cubic molybdenum (#229), W-F complex (substitutional W and off-center substitutional F on two Mo sites), 108-site supercell, 4.17 Å apart, on lattice sites 3.15 Å apart, sharing no host neighbours, F beside 5 Mo; PBEsol on rescaled r2SCAN geometries (remark: the same calculation in r2SCAN missed its lab check on indium's pairs in Cu and Ag; may include binding to the vacancy beside F); E_bind (> 0 attractive, < 0 repulsive): 0.008 eV
hexagonal elemental ruthenium (#194), pair of Cu atoms, each substituting for Ru,, 96-site supercell, 4.31 Å apart, on lattice sites 4.27 Å apart, sharing 3 host neighbours; PBEsol on rescaled r2SCAN geometries (remark: the same calculation in r2SCAN missed its lab check on indium's pairs in Cu and Ag); E_bind (> 0 attractive, < 0 repulsive): 0.013 eV